Simulation summary

formula & symmetry & system & functional & computed direct band gap [eV] \\
\hline
MoWSeTe$_{3}$ & P3m1, #156 & -1.6% biaxial strain in the (0001) plane & GLLB-SC & 1.121 \\
Cd$_{2}$Mg$_{2}$I$_{5}$Cl$_{3}$ & - & 2D slab & PBEsol & 2.152 \\
Pt$_{2}$Hf$_{2}$Se$_{3}$S$_{5}$ & - & 2D slab, +1.5% biaxial strain in its plane & HSE06@PBE & 2.116 \\
scandium indium gallium nitride (ScIn$_{2}$GaN$_{4}$) & P3m1, #156 & - & GW (G0W0@PBE) & 1.377 \\
sodium silver chloride (Na$_{3}$Ag$_{2}$Cl$_{5}$) & C2/m, #12 & - & HSE06@PBE & 4.252 \\
Sc$_{5}$B$_{2}$N$_{7}$ & R3m, #160 & - & LDA & 1.880 \\
Ag2SeBr6 & Fm-3m & - & HSEsol & 2.140 \\
sodium silver chloride (NaAgCl$_{2}$) & P4/mmm, #123 & +0.8% biaxial strain in the (110) plane & GW (G0W0@PBE) & 5.229 \\
TiSiC$_{2}$ & P3m1, #156 & - & LDA & 0.898 \\
vacancy-ordered double perovskite Rb2HfCl6 & Fm-3m & - & HSE06@PBE & 5.729 \\
ordered Ge$_{0.5}$Si$_{0.5}$O$_{2}$ & Cmmm, #65 & +1.5% uniaxial strain along [100], other dimensions held & HSE06 & 4.217 \\
Na$_{3}$OI & Pm$\bar{3}$m, #221 & - & HSE06@PBE & 3.479 \\